At the ωB97M-V/SMD//B3LYP-D4 level, the TS2 structure on the Cd–S cleavage pathway of Cd(OH)(H2O)2-SH (a molecular model of CdS) reacting with HF in water (3 further explicit waters, etchant at 1 mol/L, a path on which the metal first binds the new group; at this point: Cd-S breaks) shows a Cd–S(leaving group) Wiberg bond index of 0.03, an IAO charge on the central Cd atom of 1.59 e and an IAO charge q(S) of the leaving atom of -0.80 e. At the ωB97M-V/SMD//B3LYP-D4 level, the TS2 structure on the Cd–S cleavage pathway of Cd(OH)(H2O)2-SH (a molecular model of CdS) reacting with HCl in water (3 further explicit waters, etchant at 1 mol/L, its parts already together, a path on which the metal first binds the new group; at this point: Cd-S breaks) shows a Cd–S(leaving group) Wiberg bond index of 0.04, an IAO charge on the central Cd atom of 1.53 e and an IAO charge q(S) of the leaving atom of -0.81 e.